Simulation summary

VGaO4 (No. 63) by PBEsol+U -> static dielectric constant 11
Na2SrPbCl6 (R3) by r²SCAN -> static dielectric constant 8
ZnLiKTe2 (No. 156) by PBEsol (remark: doubtful) -> static dielectric constant 10
Mg2InAl3O8 (R-3m) by PBEsol -> static dielectric constant 9
Ga5AlN6 (P3m1) by PBEsol -> static dielectric constant 10
anticotunnite Li2O, biaxially strained by +2.4% in the (001) plane, cell otherwise fixed by r2SCAN+D3(BJ)-ATM -> static dielectric constant 16 [measured: unstrained Li2O (Fm-3m): static permittivity = 6 (at 7-15 GHz, before irradiation, microwave cavity perturbation)]
Li2TiF6 (P-31m) by r²SCAN -> static dielectric constant 10
PdCaBaO4 (No. 10) by r2SCAN+D3(BJ)-ATM (remark: doubtful) -> static dielectric constant 13